Computed values

3C-silicon carbide (F-43m, cubic), point defect Ni_C, charge state 0, 1×10²⁰ defects per cm³ | HSE06 (partly with r2SCAN force constants) + T-matrix and Boltzmann transport (remark: the same calculation in r2SCAN missed its lab check; from a small supercell, whose images affect the defect strongly) | avg. phonon-defect relaxation rate 1/τ_def (f = 2 THz) 8.4 ns⁻¹ | avg. phonon-defect relaxation rate 1/τ_def (f = 3 THz) 360 ns⁻¹ | avg. phonon-defect relaxation rate 1/τ_def (f = 4 THz) 470 ns⁻¹ | avg. phonon-defect relaxation rate 1/τ_def (f = 6 THz) 230 ns⁻¹ | avg. phonon-defect relaxation rate 1/τ_def (f = 8 THz) 170 ns⁻¹ | avg. phonon-defect relaxation rate 1/τ_def (f = 12 THz) 150 ns⁻¹